First-principles data

r2SCAN meta-GGA predicts that LaCuGe3 [P2/m, monoclinic] has an average volume of lanthanum atoms by Bader partitioning of 22.0 Å^3, an average volume of copper atoms by Bader partitioning of 14.6 Å^3 and an average volume of germanium atoms by Bader partitioning of 21.4 Å^3.
r2SCAN meta-GGA gives Y5Se [Cm, monoclinic] a calculated band gap Eg of 0.00 eV.
r2SCAN meta-GGA gives La4RhSn2 [P21/m] a D(EF) of 0.43 per eV per atom.
r2SCAN meta-GGA gives Rb3Sc(OH)6 [R-3c, rhombohedral] a nearest-neighbour O–H distance of 0.96 angstrom, a nearest-neighbour Sc–O distance of 2.14 angstrom and a nearest-neighbour Rb–O distance of 2.85 angstrom.